DFT results

Si5GeSn4 (space group R3m)
functional: GFN1-xTB (tight binding)
lowest optical phonon at the zone centre (negative if imaginary): 26.19 cm⁻¹

SrPtCuZn (space group R3m), +1.6% uniaxial deformation along [1-100]
functional: GGA-PBEsol
lowest optical phonon at the zone centre (negative if imaginary): 67.44 cm⁻¹

Sc2As (space group P4/nmm)
functional: PET-MAD-S 1.6 (machine-learned potential)
lowest optical phonon at the zone centre (negative if imaginary): 113.1 cm⁻¹

HfCoZn (space group Cmcm), +1.5% uniaxial deformation along [100]
functional: HSE
lowest optical phonon at the zone centre (negative if imaginary): 114.4 cm⁻¹

elpasolite (NaK2AlF6)
functional: GGA-PBEsol
lowest optical phonon at the zone centre (negative if imaginary): 39.68 cm⁻¹
mean electronic relative permittivity: 2.024
long-wavelength refractive index (mean over directions): 1.423
birefringence (extraordinary less ordinary index): 0.000
measured: refractive index 1.376 (elpasolite, at 589 nm)

Sr3CaBr8 (space group I4/mmm), -1.5% uniaxial deformation along [001]
functional: PET-MAD-S 1.6 (machine-learned potential)
lowest optical phonon at the zone centre (negative if imaginary): 13.33 cm⁻¹

Ti2SiC (space group P4/mmm)
functional: LDA
lowest optical phonon at the zone centre (negative if imaginary): 77.41 cm⁻¹

Ga5Al3TeSe7 (space group P3m1), biaxial ε_∥ = -0.75%, (0001) plane
functional: r2SCAN+D3(BJ)
lowest optical phonon at the zone centre (negative if imaginary): 12.26 cm⁻¹

Au3PS4 (space group I-42m)
functional: PET-OMAD-S (machine-learned potential)
lowest optical phonon at the zone centre (negative if imaginary): -32.99 cm⁻¹

Fe2RuAl3 (space group P4/mmm)
functional: r²SCAN
remark: doubtful: it relaxed to a cell whose proportions differ from the given one's by over 8%
lowest optical phonon at the zone centre (negative if imaginary): 19.92 cm⁻¹

Ag2InGaSe2Te2 (space group C2)
functional: r²SCAN
lowest optical phonon at the zone centre (negative if imaginary): 23.06 cm⁻¹

LaZnGa3 (space group I-4m2)
functional: GGA-PBEsol
lowest optical phonon at the zone centre (negative if imaginary): 31.60 cm⁻¹
resistivity from phonons at 300 K (in the basal plane): 26.14 μΩ cm
resistivity from phonons at 300 K (along c): 40.65 μΩ cm
electron-phonon coupling constant λ: 0.356
electrons' mean free path at 300 K: 8.671 nm

In3Ga2AsSb4 (space group Imm2)
functional: PET-MAD-S 1.6 (machine-learned potential)
lowest optical phonon at the zone centre (negative if imaginary): 36.96 cm⁻¹
mean lattice thermal conductivity at 300 K: 10.90 W/(m K)
mean lattice thermal conductivity at 300 K with a single isotope of each element: 10.97 W/(m K)

TiAu4Al (space group Cmmm)
functional: HSEsol
lowest optical phonon at the zone centre (negative if imaginary): 35.83 cm⁻¹

Nb8Tl (space group Fmmm)
functional: r²SCAN
lowest optical phonon at the zone centre (negative if imaginary): 70.03 cm⁻¹

NiCo3 (space group Pmmm)
functional: EAM (force field)
lowest optical phonon at the zone centre (negative if imaginary): 127.5 cm⁻¹

Al7As2Sb5 (space group R3m), +1% uniaxial deformation along [11-20]
functional: GGA-PBEsol
lowest optical phonon at the zone centre (negative if imaginary): 30.61 cm⁻¹

FeC4O4 (space group Ibam)
functional: r2SCAN+rVV10
lowest optical phonon at the zone centre (negative if imaginary): 58.45 cm⁻¹

PdNi2Ge4 (space group R-3m), biaxial ε_∥ = +3%, (0001) plane
functional: PET-OMat-S (machine-learned potential)
lowest optical phonon at the zone centre (negative if imaginary): 64.72 cm⁻¹

LaCr2Si2C (space group P4/mmm)
functional: HSE
lowest optical phonon at the zone centre (negative if imaginary): 169.8 cm⁻¹

B5N3PAs (space group Imm2)
functional: GGA-PBEsol
lowest optical phonon at the zone centre (negative if imaginary): 165.0 cm⁻¹

NaAgLiSb (space group P63mc)
functional: r²SCAN
lowest optical phonon at the zone centre (negative if imaginary): 34.92 cm⁻¹

Ga2AlSbTe3 (space group Cm), on the lattice of Ga2AlAsTe3
functional: PET-OMAD-S (machine-learned potential)
lowest optical phonon at the zone centre (negative if imaginary): 28.06 cm⁻¹

PbSi3CGe3 (space group Pmm2)
functional: GFN1-xTB (tight binding)
lowest optical phonon at the zone centre (negative if imaginary): 54.02 cm⁻¹

MgLu3O (space group Pm-3m)
functional: GGA-PBEsol
lowest optical phonon at the zone centre (negative if imaginary): 98.35 cm⁻¹

Ti2Ag (space group I4/mmm), uniaxially strained by -1.5% along [001], zero transverse strain
functional: SevenNet-l3i5 (machine-learned potential)
lowest optical phonon at the zone centre (negative if imaginary): 110.8 cm⁻¹

TaPd2Al (space group P4/mmm)
functional: PET-OMat-S (machine-learned potential)
lowest optical phonon at the zone centre (negative if imaginary): 103.3 cm⁻¹

open-framework Si (Si24) (space group Cmcm), +1.6% uniaxial strain along [010]
functional: GFN1-xTB (tight binding)
lowest optical phonon at the zone centre (negative if imaginary): 47.43 cm⁻¹

ZnHg3S4 (space group R3m)
functional: Stillinger-Weber (force field)
lowest optical phonon at the zone centre (negative if imaginary): 39.26 cm⁻¹

Cd3HgSe4 (space group R3m)
functional: HSE
lowest optical phonon at the zone centre (negative if imaginary): 24.04 cm⁻¹

LaNiZnAl (space group R3m)
functional: GGA-PBEsol
lowest optical phonon at the zone centre (negative if imaginary): 111.3 cm⁻¹
resistivity from phonons at 300 K (in the basal plane): 48.27 μΩ cm
resistivity from phonons at 300 K (along c): 132.5 μΩ cm
electron-phonon coupling constant λ: 0.878
electrons' mean free path at 300 K: 3.568 nm

Au2CdSnSe4 (space group I-42m)
functional: r²SCAN
lowest optical phonon at the zone centre (negative if imaginary): -28.67 cm⁻¹